Computed values

r2SCAN on HSE06 geometries gives a native oxygen interstitial paired with a titanium atom occupying a hafnium lattice site ($\mathrm{O_{i}}$–$\mathrm{Ti_{Hf}}$) in orthorhombic hafnium oxide (Pca2$_1$) (charge +1, spin 1/2, about C1 symmetry, nucleus: O with 1 Ti at 2.04 Å and 2 Hf at 2.04 to 2.17 Å, 2.43 Å from the atom with the most spin) (remark: this charge is never the stable one; the electron may be partly the host's own; in a test radical the isotropic part was over 25% off the all-electron value) an a$_{iso}$(¹⁷O) of -5.03 MHz and a ¹⁷O dipolar hyperfine coupling T (A∥ = a$_{iso}$ + 2T) of -6.95 MHz.
r2SCAN ΔSCF on HSE06 geometries gives a Si atom (bonded to 3 O at 1.60 to 1.66 Å and 1 C at 1.91 Å; 4.6 Å from the defect's centre; 0.8 Å into the amorphous SiO2 from the interface) at interstitial H (charge +1; at the interface) in a stack of nitrided SiO2 on 4H-SiC(11-20) (remark: atoms' shifts narrowly missed their lab check; one small model of the interface; the frozen core made Si's shifts 12% too large in test molecules; includes this model's interface dipole) a Si 2p binding energy shift with respect to the average in the interior of defect-free 4H-SiC of 2.45 eV.
LC-ωPBE-D3(BJ)/SMD//B3LYP-D4 predicts that aqueous Si–H oxidation of SiH$_3$-H with ClO⁻ as the oxidizing agent (with 3 extra water molecules treated explicitly, 1 mol L⁻¹ etchant, oxidation via a multistep mechanism) (remark: this method missed its lab check) has a Gibbs free energy of association of the separated reactants into the reactant complex at 25 °C of 39.2 kJ mol⁻¹, a ΔG$_{IM}$ relative to the sum of the isolated reactants (adduct intermediate, T = 25 °C) of 56.8 kJ mol⁻¹, a Gibbs energy of TS II relative to the separated reactants, H–O bond formation, Si–H bond cleavage and O–Cl bond cleavage, 25 °C of 119.0 kJ mol⁻¹ and a free energy of the product complex with respect to the isolated reactants at 25 °C of -374.8 kJ mol⁻¹.
binary-encounter-Bethe (BEB) theory on Hartree-Fock orbitals with an ωB97M-V threshold predicts that gaseous SO3 (name: sulfur trioxide) (remark: this method missed its lab check) has a peak total electron-impact ionisation cross-section of 5.69 Å².
DFT-HSE06 predicts that a near-interface Ga vacancy, SiO$_2$ on the polar faces of GaN (3.3 Å from interface 1 on the GaN side, GaN (0001) (Ga face) meets SiO$_2$, 4 N bonded site, E$_F$ − E$_{VBM}$(GaN) = 0, elemental reference α-Ga) (remark: one site in one model; a hybrid's energy for a metal is a doubtful reference; not checked against measurements) has a ΔH$_f$ (q = 0) of 7.43 eV and a ΔH$_f$ (q = -1) of 8.53 eV.
r2SCAN with a full core hole predicts that an O atom (neighbours Ga at 1.91 Å (which has 4 O), Zn at 1.97 Å (4 O), Zn at 2.09 Å (4 O), Zn at 2.21 Å (4 O)) in amorphous oxide of Ga and Zn in the atomic ratio 1:2 (sample 5, generated by quenching, no defect introduced, smeared by 1 eV, energy axis anchored to the peak position measured for ZnO) (remark: not checked against measurements; a learned potential made the glass) has a cross section at the 1st of 3 maxima in the O K-edge NEXAFS spectrum of 1.44 Mb, an O K-edge XAS intensity at the top of peak 2 of 3 (as a cross section) of 0.97 Mb and a peak absorption cross section σ$_{peak}$ at the oxygen K edge (3rd peak out of 3) of 0.40 Mb.
DFT-r2SCAN predicts that an O atom (bonded to 2 In and 1 Ga; 2.86 Å from the defect) at interstitial H (charge -1; as H on metal; nearest metals Ga at 1.7 Å, In at 1.9 Å, In at 2.4 Å, Ga at 2.9 Å and Ga at 3.4 Å) in amorphous oxide of In and Ga in the atomic ratio 1:2 (remark: such values missed their lab check; a learned potential made the glass; usually not the lowest form at this charge) has a C_Q(¹⁷O) of 4.96 MHz and a η (EFG) of 0.35.
rev-vdW-DF2 predicts that an ordered monolayer of the alkene C13H27N (Si-H* + R-CH=CH2 → Si-CH2CH2R*, R = 11-aminoundecyl) on Si(111), with one H on each top Si atom (5.21 molecules per nm², 2 per cell) (remark: this kind of calculation missed its lab check; such tilts were far too large) has an average tail tilt angle from the surface normal of 39 degrees.
r2SCAN+rVV10 gives a vacuum-separated ZrO$_2$ (101) slab containing 6 cation planes and constructed from the tetragonal structure (space group P42/nmc) (indexed on a 3.6 × 3.6 × 5.2 Å cell, with 2 H2O taken up on each face, doped with 1 Si for Zr per 45 Å² cell, dopants in the outermost cation layer) (remark: not checked against measurements) a mean bond-vector displacement upon doping in cation plane 1 from the face nearest the dopants of 0.51 angstrom, a mean bond-vector displacement upon doping in cation plane 2 from the face nearest the dopants of 0.20 angstrom, a mean bond-vector displacement upon doping in cation plane 3 from the face nearest the dopants of 0.06 angstrom, a mean bond-vector displacement upon doping in cation plane 4 from the face nearest the dopants of 0.02 angstrom, a mean bond-vector displacement upon doping in cation plane 5 from the face nearest the dopants of 0.02 angstrom and a mean bond-vector displacement upon doping in cation plane 6 from the face nearest the dopants of 0.03 angstrom.
RPBE at r2SCAN's lattice predicts that a nitrogen atom occupying an oxygen lattice site paired with a nitrogen atom occupying an oxygen lattice site ($\mathrm{N_{O}}$–$\mathrm{N_{O}}$) in C-type yttrium oxide (C2 geometry, q = +1) has a length of the defect's N-N bond of 1.391 angstrom.
DFT-r2SCAN predicts that a single interstitial Mo atom in a-CaMgSi$_2$O$_6$ (q = +2, E$_F$ = E$_g$/2 above the VBM, average of the lowest-energy sites of all cells) (remark: not checked against measurements; a learned potential made the glass) has a solution energy relative to bulk Mo of 2.01 eV and an incorporation energy relative to an isolated Mo atom of -3.60 eV.
PBEsol ΔSCF on r2SCAN+rVV10 geometries gives a surface N atom (bonded to 3 Ga, and to Hf of the adsorbate; 0.1 Å below the adsorbate-free surface's top heavy atom; one of 2 alike) beside intact adsorbed HfCl4 on bare, unpassivated (10$\bar{1}$0) GaN (adsorbate coverage of 1.01 per nm²) (remark: its lab check passed, but had no case like this) a N 1s BE (vs. E$_{vac}$ of the adsorbate-free surface, one-point calibration to experiment) of 402.04 eV and a ΔE$_B$(N 1s) relative to the substrate line of -0.04 eV.
r2SCAN+rVV10 predicts that one He atom in vitreous Ta$_3$N$_5$ (remark: not checked against measurements; a learned potential made the glass; in some cells counted from a lower form of the glass) has a median lowest-site insertion energy E$_{ins}$ (5 cells, free-gas reference, negative = bound) of 0.23 eV and a solution energy E$_{sol}$ including ZPE at the lowest-energy site (vs. the free gas, negative = bound, median of 5 cells) of 0.28 eV.
r2SCAN on r2SCAN+rVV10 geometries predicts that substitutional P on the N site at the 180° domain wall lying in the (21$\bar{3}$0) plane of wurtzite GaN (IDB* inversion domain boundary, kinks every 2½ unit cells, wall step by motion of these kinks, defect charge 0, 1 defect per 87 Å² of wall) (remark: not checked against measurements) has a binding energy between defect and domain wall, E$_b$ > 0 for attraction of 0.032 eV and an energy difference between the two domains (absolute value) of 0.000 eV.
RPBE//rev-vdW-DF2 gives cyclo[CH(O)CHCHCHCH](ads) on Ir(100) (remark: the same calculation in rev-vdW-DF2 missed its lab check) a ΔE$_{form}$ with H$_2$O, CH$_4$ and H$_2$ gases as the energy reference of 6.28 eV.
DD-RSH-CAM gives a carbon atom occupying a sulfur lattice site ($\mathrm{C_{S}}$) in triclinic Ge$_4$SeS$_3$ (P$\bar{1}$) (ordered compound, not a random alloy, Wyckoff site 2i, 3 × Ge at d$_{avg}$ = 2.43 Å) a d$_{min}$(C–Ge), q = -2 of 2.02 angstrom and a C off-site displacement, q = -2 of 0.28 angstrom.
B2GP-PLYP-D3(BJ)//ωB97X-D3(BJ) predicts that the gas-phase ion-pair formation e⁻ + SiBr(NMe2)2 → SiBr(NMe2)⁻ + NMe2⁺ (rearranged) + e⁻ (remark: not checked against measurements) has an E$_{th}$ (thermochemical, 0 K) of 7.34 eV.
DFT-r2SCAN predicts that vacancy-assisted palladium migration in hexagonal tantalum nitride (P$\bar{6}$2m) (Ta-site substitutional–vacancy pair, vacancy also on the Ta site) has a QTAIM charge of Pd in the ground-state configuration of 0.16 e, a local magnetic moment on Pd in the most stable configuration of 0 μ_B, a relaxation volume Ω$_{rel}$ of the lowest-energy state of -4.7 Å3 and a shortest Pd-N distance in the lowest-energy state of 2.22 angstrom.
RPBE on r2SCAN geometries predicts that interstitial magnesium diffusion in tetragonal Ta$_4$N$_3$ (I4/mmm) (rock-salt (B1) derivative with ordered vacancies) (remark: not checked against measurements) has an E$_m$ in the (001) plane of 2.30 eV, an upper limit on the migration energy for diffusion in all three dimensions of 2.78 eV and a solution energy at the highest saddle point, relative to bulk Mg of 9.99 eV.
DFT-HSE06 predicts that gallium substituting for hafnium near the interface of amorphous HfO$_2$ on amorphous InGaZnO$_4$ (a-HfO$_2$ side, 0.6 Å from interface 2, site with 8 O nearest neighbors) (remark: one site in one model; this method missed its lab check) has an isotropic 17O hyperfine parameter at the most spin-polarized atom in charge state 0 of -74.3 MHz.
RPBE//r2SCAN+rVV10 predicts that the removal of one surface atom as WF5(g) on initially bare W(100), after adsorbing 30.0 F per nm² (0.80 nm² cell) (remark: not checked against measurements; a rebuilt layer, which a real surface needn't reach; an upper bound; r2SCAN+rVV10's magnetism here may be an artefact) has a lowest-energy removal cost among the sites examined, any ligands taken off the surface of 0.96 eV.
r2SCAN on HSE06 geometries gives Ge on Al's site next to Si on Al's site in α-Al2O3 (R-3c) (charge +1, spin 1/2, about C1 symmetry, nucleus: O with 3 Al at 1.85 to 2.00 Å and 1 Ge at 1.87 Å, 1.87 Å from the atom with the most spin) (remark: this charge is never the stable one; the sign means little, as η is near 1) a ¹⁷O quadrupolar coupling constant C$_Q$ of -2.99 MHz.
r2SCAN with semicore states gives an In atom (bonded to 5 O at 2.08 to 2.33 Å) in amorphous oxide of In and Zn in the atomic ratio 2:1 (melt-quench model no. 4, without defects) (remark: such values missed their lab check, which had only other elements; a learned potential made the glass; the sign means little, as η is near 1) a nuclear quadrupole interaction constant C_Q(¹¹⁵In) of 166 MHz.
DFT-r2SCAN predicts that polar o-ZrO$_2$ co-doped on the cation sublattice with Sr (6.25%) and Ta (12.5%) (fully relaxed Zr$_{26}$Ta$_4$Sr$_2$O$_{64}$ supercell, one special quasi-random structure) (remark: not checked against measurements) has a K$_{VRH}$ of 177 GPa and a Hill shear modulus, G$_H$ of 89 GPa.